Computed values

NaUZrSe4 (Imma) by r²SCAN+rVV10 => N(E$_{F}$) including spin-orbit coupling 0.30 per eV per atom
C$_{12}$H$_{12}$CdCl$_{2}$N$_{4}$ (P$\bar{1}$) by HSE06 hybrid DFT => computed direct band gap 4.51 eV, computed E$_{g}$^SOC 4.51 eV
K2GaSb2 (Pnma), 121Sb Mössbauer spectrum by r²SCAN+rVV10 => ⟨δ⟩ relative to InSb -0.06 mm/s
RbTl$_{5}$Br$_{6}$ (C2/m) by r²SCAN+rVV10 => centre of gravity of the occupied Br 4p states with respect to the top of the valence band -1.80 eV
AgCuPO4 (P21/c) by r2SCAN meta-GGA => electric field gradient V$_{zz}$ at P -2.18 ×10²¹ V/m², asymmetry parameter of the electric field gradient at P 0.89
K$_{3}$Ba$_{2}$WO$_{6}$ (P$\bar{1}$) by HSE06 hybrid DFT => largest sphere-integrated W moment magnitude 0.42 μB
CsPb$_{2}$CrBr$_{8}$ (P$\bar{1}$) by r²SCAN+U+rVV10 => net magnetic moment μ 0.00 μB/atom
ZnVO(SeO$_{3}$)$_{2}$ (P2$_{1}$/c) by r²SCAN+U => elastic shear modulus 25.2 GPa, Young's modulus 62.4 GPa, Poisson's ratio (μ) 0.24, crystallographic density D$_{x}$ 4.13 g/cm³, B 34.1 GPa, elastic anisotropy (universal index) 3.1; vs expt.: ZnVO(SeO3)2 (monoclinic): density = 4.131 g/cm³ (X-ray density)
La$_{2}$Ir$_{3}$Si (R$\bar{3}$m) by r2SCAN meta-GGA => La 5d partial density of states at the Fermi level per eV per La atom 0.49, La 4f partial density of states at the Fermi level per eV per La atom 0.091, Ir 5d partial density of states at the Fermi level per eV per Ir atom 0.38, Si 3p partial density of states at the Fermi level per eV per Si atom 0.28
V$_{5}$Mo$_{4}$Ni (P4/mmm) by r2SCAN meta-GGA => B$_{0}$ 225 GPa
Y3In2Al4 (C2/m) by r2SCAN meta-GGA => lightness in the CIE L*a*b* color space 78, redness (a*) -1, colour coordinate b* -2, chroma C* 3
Ca$_{2}$Rh$_{3}$Pt (R$\bar{3}$m) by r2SCAN meta-GGA => V/N 17.8 Å3/atom